crystal	symmetry	functional	theoretical band gap [eV]
Sn4Si9C	Cm	BEEF-vdW	0.00